First-principles data

a regular Si-Si bond near the interface of SiO2 on Si0.5Ge0.5(001) strained to Si, 1.6 Å into the Si0.5Ge0.5 from interface 1, total charge 0, reaction: Si-Si + NH3 → Si-NH2 + H-Si by r2SCAN meta-GGA (remark: one path at one site in one model; an end point may not be fully relaxed; the start differs between HSE06 and r2SCAN; not checked against measurements) => E_a,fwd 2.43 eV, ΔE = E_final − E_initial 0.71 eV
O₂Si≡Si• centre near the SiO2/Si(001) interface, model 2, 0.9 Å into the amorphous SiO2 from interface 1, total charge 0, reaction: Si-H + H2S → Si-SH + H2 by r2SCAN meta-GGA (remark: one path at one site in one model; not checked against measurements) => E_a,fwd 1.67 eV, backward barrier 1.31 eV, ΔE = E_final − E_initial 0.37 eV
a Si dangling bond (backed by three O) near the interface of SiO2 on Si0.75Ge0.25(001) strained to Si, 3.6 Å into the amorphous SiO2 from interface 2, total charge 0, reaction: Si• + H2S → Si-SH + H by LC-ωPBE (remark: one path at one site in one model; not checked against measurements) => E_a,fwd 0.27 eV, backward barrier 0.25 eV, ΔE = E_final − E_initial 0.02 eV